Computed values

formula & symmetry & case & functional & result \\
\hline
TaMoSe$_{4}$ & - & neutral Se vacancy (next to 1 Mo and 2 Ta) in a sheet, 36 atoms/cell & r²SCAN & height difference Δz between the highest and lowest atoms 3.635 Å; mean outward relaxation of the nearest neighbours around the defect -0.107 Å; maximum host-atom displacement 0.233 Å \\
MoO$_{2}$Cl$_{2}$ & - & substitutional N impurity at the O site (site 2 of 2) in a sheet, dopant: N, 12.5% & r²SCAN & height difference Δz between the highest and lowest atoms 4.537 Å; mean dopant–nearest-neighbour distance 1.774 Å; relative change in area per atom -0.012 % \\
PdTeI2 & - & S substituting for I (2-fold site) in a sheet, 6.25% S & r²SCAN & height difference Δz between the highest and lowest atoms 7.409 Å; average distance from the dopant site to its 2 nearest neighbors 2.503 Å; relative change in area per atom -0.841 % \\
C$_{3}$NH$_{5}$Br & - & substitutional I impurity at the Br site in a sheet, dopant: I, 16.7% & r²SCAN & height difference Δz between the highest and lowest atoms 4.190 Å; average distance from the dopant site to its 3 nearest neighbors 2.446 Å; relative change in area per atom 1.365 % \\
CaPb$_{2}$Br$_{6}$ & - & neutral Pb-on-Br antisite (next to 3 Pb) in a sheet, 27 atoms/cell & HSE06 & height difference Δz between the highest and lowest atoms 4.342 Å; mean outward relaxation of the nearest neighbours around the defect -0.093 Å; maximum host-atom displacement 1.326 Å \\
Cu$_{2}$CrS$_{4}$ & - & neutral Cu vacancy in a sheet, 28 atoms/cell & GGA-PBEsol & height difference Δz between the highest and lowest atoms 3.217 Å; mean outward relaxation of the nearest neighbours around the defect -0.169 Å; maximum host-atom displacement 0.747 Å \\
Sc$_{2}$Sb$_{2}$Se$_{3}$Te$_{3}$ & - & substitutional Pb impurity at the Sb site (3-fold site) in a sheet, dopant: Pb, 25% & r²SCAN & height difference Δz between the highest and lowest atoms 7.229 Å; average distance from the dopant site to its 3 nearest neighbors 2.957 Å; relative change in area per atom -1.419 % \\
Hf2SnSe6 & - & neutral Se-on-Sn antisite in a sheet, 36-atom cell & HSE06 & height difference Δz between the highest and lowest atoms 3.132 Å; mean outward relaxation of the nearest neighbours around the defect -0.081 Å; maximum host-atom displacement 0.081 Å \\
Sc2Bi2Sb2Te9 & - & neutral Sb-on-Te antisite (site 8 of 9) in a sheet, 30-atom cell & r²SCAN & height difference Δz between the highest and lowest atoms 7.734 Å; mean outward relaxation of the nearest neighbours around the defect -0.135 Å; maximum host-atom displacement 0.174 Å \\
TaSnSSe$_{3}$ & - & substitutional Bi impurity at the Se site (next to 1 Sn and 2 Ta) in a sheet, dopant: Bi, 4.17% & r²SCAN & height difference Δz between the highest and lowest atoms 3.761 Å; average distance from the dopant site to its 3 nearest neighbors 2.974 Å; relative change in area per atom 1.323 % \\
HfTiPt$_{2}$Se$_{8}$ & C2, monoclinic & two-dimensional (2D) nanosheet, 2L & rVV10 & height difference Δz between the highest and lowest atoms 9.413 Å; average interlayer spacing 6.134 Å \\
TiSnSSe$_{3}$ & - & neutral Sn-on-Se antisite (site 4 of 6) in a sheet, 36 atoms/cell & r²SCAN & height difference Δz between the highest and lowest atoms 3.892 Å; mean outward relaxation of the nearest neighbours around the defect 0.350 Å; maximum host-atom displacement 0.402 Å \\
MoVS$_{4}$ & - & neutral vanadium-on-Mo antisite in a sheet, 36 atoms/cell & r²SCAN & height difference Δz between the highest and lowest atoms 3.042 Å; mean outward relaxation of the nearest neighbours around the defect -0.048 Å; maximum host-atom displacement 0.050 Å \\
VSe2 & - & neutral V-on-Se antisite in a sheet, 36-atom cell & GGA-PBEsol & height difference Δz between the highest and lowest atoms 3.290 Å; mean outward relaxation of the nearest neighbours around the defect 0.294 Å; maximum host-atom displacement 0.314 Å \\
Mo3S2Se4 & - & neutral Se vacancy (site 1 of 4) in a sheet, 27-atom cell & HSE06 & height difference Δz between the highest and lowest atoms 3.400 Å; mean outward relaxation of the nearest neighbours around the defect -0.033 Å; maximum host-atom displacement 0.088 Å \\
SnPS$_{3}$ & - & substitutional Tl impurity at the Sn site in a sheet, dopant: Tl, 16.7% & GGA-PBEsol & height difference Δz between the highest and lowest atoms 3.714 Å; average distance from the dopant site to its 6 nearest neighbors 3.251 Å; relative change in area per atom 3.459 % \\
At & - & sheet & r²SCAN & height difference Δz between the highest and lowest atoms 0.000 Å \\
YHBrI & R3m & sheet, 3 layers & HSE06+D3 & height difference Δz between the highest and lowest atoms 19.20 Å; average interlayer spacing 7.600 Å \\
RhGaSe$_{3}$ & - & neutral Ga vacancy in a sheet, 20 atoms/cell & r²SCAN & height difference Δz between the highest and lowest atoms 6.811 Å; mean outward relaxation of the nearest neighbours around the defect -0.097 Å; maximum host-atom displacement 0.514 Å \\
HfSeHBr & R3m & sheet, 3 layers & r²SCAN+D3(BJ) & height difference Δz between the highest and lowest atoms 17.41 Å; average interlayer spacing 6.887 Å \\
In$_{2}$Sb$_{4}$Se$_{4}$Te$_{5}$ & - & substitutional Ge impurity at the Sb site (site 3 of 4) in a sheet, dopant: Ge, 12.5% & r²SCAN & height difference Δz between the highest and lowest atoms 7.186 Å; average distance from the dopant site to its 6 nearest neighbors 2.991 Å; relative change in area per atom -0.531 % \\
Hf$_{3}$PtS$_{8}$ & - & neutral Hf vacancy (site 1 of 2) in a sheet, 36 atoms/cell & HSE06 & height difference Δz between the highest and lowest atoms 3.719 Å; mean outward relaxation of the nearest neighbours around the defect -0.329 Å; maximum host-atom displacement 0.846 Å \\
GeS & - & neutral Ge vacancy in a sheet, 32 atoms/cell & HSE06 & height difference Δz between the highest and lowest atoms 2.166 Å; mean outward relaxation of the nearest neighbours around the defect -0.182 Å; maximum host-atom displacement 1.188 Å \\
VTaCSe2 & - & Br substituting for Se (next to 3 Ta) in a sheet, 25% Br & r²SCAN & height difference Δz between the highest and lowest atoms 5.712 Å; average distance from the dopant site to its 3 nearest neighbors 2.715 Å; relative change in area per atom 2.379 % \\